First-principles data

PBEsol gives In substituting for Sn in Sc3RuCo2Sn3 (P-62m) (1 in 9) a ΔE_sub of 0.71 eV.

rev-vdW-DF2 predicts that Pb_Al (11-fold site) in trigonal Pt-Al compound Pt2Al3 (P-3m1) (1 out of 27) (remark: doubtful: it includes the strain energy of another functional's geometry) has a ΔE_sub of 2.51 eV.

HSE06+D3(BJ) predicts that a neutral Ga vacancy (site 2 of 7) in Ga7AlSe8 (P3m1) (48-atom cell) has a theoretical widest DOS gap near the Fermi level EF of 0.680 eV and a theoretical E_gap (HOMO-LUMO) of 0.000 eV.

PBEsol gives v_Ga× (12-fold site) in triclinic Sr-Zn-Ga compound SrZn3Ga9 (P-1) (26-atom host supercell) (remark: doubtful: a label or description may not fit the structure that was computed) an electronic DOS in a window of about ±0.4 eV centered on the Fermi energy of 0.369 states/eV per atom.

r2SCAN gives orthorhombic Ag-Cu-Al compound Ag2CuAl5 (Cmmm) an electronic DOS in a window of about ±0.4 eV centered on the Fermi energy of 0.341 states/eV per atom.

r2SCAN predicts that Mo_Nb in cubic Nb-Fe-Rh compound NbFe4Rh (F-43m) (1 out of 4) (remark: doubtful) has a ΔE_sub of 0.94 eV.

MACE-MPA-0 (machine-learned potential) predicts that tetragonal Ti-Co compound Ti4Co (I4/m) has a wavenumber of the lowest-lying optical phonon at the Brillouin zone centre (negative if imaginary) of 77.19 cm^-1.

r2SCAN gives the (100) surface plane of tetragonal Hf-Ni-Ga-Bi compound Hf2Ni2GaBi (I-42d) (d_slab = 8.5 Å) an average distance from each atom to its closest neighbor of 2.491 angstrom, a slab thickness between the outermost nuclei of 7.156 angstrom and a shortest nearest-neighbor distance of 2.450 angstrom.

HSE06 gives Al8C2S3O5 (P1) a density ρ of 2.652 g/cm³, an average distance from each atom to its closest neighbor of 1.903 angstrom, an a-axis lattice constant of 5.321 angstrom, a b lattice parameter of 5.571 angstrom, a unit-cell parameter c of 9.537 angstrom and an avg. distance from O to its 3 NNs of 1.843 angstrom.

r2SCAN gives Co substituting for Cu in AgCuAl6 (Fm-3m) (1 in 4) a ΔE_sub of -0.19 eV.

r2SCAN gives v_Mg× in cubic Mg-Rh-Pd-Ga compound MgRhPdGa (F-43m) (32-atom host supercell) an average displacement of first-nearest-neighbor atoms away from the defect site of -0.047 angstrom and a max. displacement of host atoms of 0.056 angstrom.

r2SCAN predicts that Zn_Mn in Heusler Co2MnGa (1 out of 8) has an a-axis lattice constant of 5.698 angstrom, an avg. dopant–NN distance (8 neighbors) of 2.443 angstrom and a change in cell volume per atom of 0.982 %.

HISS gives an isolated sheet of monoclinic RhSbS3 (P21/m) (1-layer) an EA of 4.41 eV.

r2SCAN gives Lu_Y (next to 3 Bi, 2 Ga and 10 Y) in hexagonal Y-Ga-Bi compound Y10Ga3Bi3 (P-62m) (1 out of 20) an electronic DOS in a window of about ±0.4 eV centered on the Fermi energy of 0.622 states/eV per atom.

PBEsol predicts that a thin film exposing the (11-20) face of KIrF6 (potassium iridium fluoride) (slab thickness of about 8 Å, indexed in the ordered cell, F atoms nearest the surface replaced with Br) has an average distance from each atom to its closest neighbor of 2.122 angstrom, a vertical distance between the top and bottom atoms of 8.017 angstrom and a first-neighbor distance from a substitutional site to the film's host atoms of 2.357 angstrom.

r2SCAN predicts that v_Ge× (next to 2 Ge and 2 Si) in monoclinic Ge3Si8C (Cm) (36-atom host supercell) has an electronic DOS in a window of about ±0.4 eV centered on the Fermi energy of 0.102 states/eV per atom.

HSE06 predicts that Ru_Al in Ti2AlC MAX phase (P63/mmc) (1 out of 8) has a ΔE_sub of 1.62 eV.

PBEsol predicts that monoclinic La2Pd3PtAgGa3 (Cm) has an E_f of -0.76 eV per atom.

vdW-DF gives HfZrSe4I4 (P1) (remark: doubtful: it includes the strain energy of another functional's geometry) an E_f of -1.05 eV per atom.

HSE06 gives P_Te (site 2 of 2) in monoclinic Ge8SSe5Te2 (Pm) (1 out of 4) a theoretical widest DOS gap near the Fermi level EF of 0.991 eV and a theoretical E_gap (HOMO-LUMO) of 0.000 eV.

HSE06 predicts that tetragonal MgAg2SiTe4 (I-42m) (remark: doubtful: it includes the strain energy of another functional's geometry) has an E_f of -0.38 eV per atom.

LDA gives the (100) surface plane of monoclinic Mg2HfO4 (magnesium hafnium oxide) (C2/m) (d_slab = 5.3 Å) an EA of 2.20 eV.

r2SCAN predicts that v_As× (site 3 of 4) in trigonal GaAl5As4Sb2 (P3m1) (48-atom host supercell) (remark: doubtful: the moment doesn't fit the electron count, so bands are partly filled on this k-mesh) has a net magnetic moment of the simulation cell (spin only) of 0.778 Bohr magnetons and a maximum local spin moment of 0.085 Bohr magnetons.

r2SCAN gives the (001) surface of Ca2W2N5 (C2/m) (22.8 Å film) an electronic DOS in a window of about ±0.2 eV centered on the Fermi energy of 0.250 states/eV per atom.